Computed values

With HSE, we obtain for a threefold-coordinated Si site (two Si neighbors, one O neighbor) with H added to its dangling bond near the SiO₂/Si(001) boundary (1.3 Å from interface 1 on the Si side) (remark: one site in one model; a lower structure may be missing; this method missed its lab check) a binding energy (positive if bound) relative to interstitial H 7.1 Å into the Si (Fermi level at the VBM of Si) of 1.94 eV, a binding energy (positive if bound) relative to interstitial H 7.1 Å into the Si (Fermi level at mid-gap of Si) of 2.79 eV and a binding energy (positive if bound) relative to interstitial H 7.1 Å into the Si (Fermi level at the CBM of Si) of 2.69 eV.